According to ωB97X-D3(BJ), the reactant complex of the gas-phase insertion RhH(CO)4 + SiH2 → Rh(SiH3)(CO)4 (singlet) has a Rh–H distance (bond broken in the reaction) of 1.57 Å, a MBO of the Rh–H bond that breaks in the reaction of 0.83, a distance between the Rh and Si atoms that become bonded in the reaction of 2.64 Å, a Mayer bond order of the Rh–Si bond formed in the reaction of 0.49, a distance between the Si and H atoms that become bonded in the reaction of 2.96 Å and a Mayer bond order of the Si–H bond formed in the reaction of 0.00. According to ωB97X-D3(BJ), the vapor-phase conversion of RhF6 and BH3 into RhHF5 and BH2F by exchange of ligands (remark: a species has a lower, rearranged form) has a Rh–H internuclear separation for the new bond in the first-listed product of 1.55 Å, a BO_Mayer(Rh–H) of the new bond in product 1 of 0.82 and a partial atomic charge (Hirshfeld) on Rh in product 1 of 0.92 e. According to ωB97X-D3(BJ), the gas-phase protolysis RhH(CO)4 + CH3OH → Rh(CH3O)(CO)4 + H2 has a d(Rh-H) for the reacting bond of reactant 1 of 1.58 Å, a Rh–H Mayer bond order in the first reactant (reacting bond) of 0.78, a Rh Hirshfeld charge (first reactant) of 0.16 e, a reacting H-O bond distance in reactant 2 of 0.96 Å and a Mayer bond order of the second reactant's reacting hydrogen–oxygen bond of 0.98. At the ωB97X-D3(BJ) level, the gas-phase ligand exchange Rh(Me-amd)(CO)2 + AlH3 → RhH(CO)2 + AlH2(Me-amd) (Me-amd: N,N'-dimethylacetamidinate) shows a Rh–H internuclear separation for the new bond in the first-listed product of 1.52 Å, a BO_Mayer(Rh–H) of the new bond in product 1 of 0.92, a partial atomic charge (Hirshfeld) on Rh in product 1 of 0.08 e, an interatomic distance R(Al-N) of the newly created bond in the second product of 1.93 Å, an Al–N Mayer bond order in the second product (new bond) of 1.31 and a Hirshfeld atomic charge of Al in the second reaction product of 0.39 e.